{"formula": "monoclinic ordered TaWS3.5Se0.5", "sg": "Cm", "case": "2D slab, 2 monolayers", "xc": "r2SCAN+D3(BJ)", "mean nearest-neighbor separation [Å]": 2.434, "z_max − z_min of the atomic positions [Å]": 9.523, "average spacing between neighboring layers [Å]": 6.198}
{"formula": "TaSi2C3", "sg": "Cmc21", "case": "(110) surface, 14.7 Å film", "xc": "DFT-HSE06", "density of states within about 0.2 eV of the Fermi energy [states/eV per atom]": 0.249}
{"formula": "triclinic H3CdSI3", "sg": "P1", "xc": "rVV10", "atomic volume [Å³ per atom]": 28.7}
{"formula": "Pt3Au2Cu4", "sg": "C2/m", "case": "(100) surface, 12.0 Å film", "xc": "DFT-r2SCAN", "mean nearest-neighbor separation [Å]": 2.609, "film thickness measured between the outermost atomic centers [Å]": 10.59, "minimum nearest-neighbour distance [Å]": 2.570}